DFT results

Q: What does DFT-HSE06 give for the (010) face of MgY2HfO6 (P2_1/c, monoclinic) (film thickness 11.3 Å)?
A: The E_vac − E_CBM is 2.11 eV.

Task: estimate the DFT-HSE06 result for the (010) surface of Cu2GeS2Se (Imm2) (22.4 Å film).
Answer: E_vac − E_CBM 4.44 eV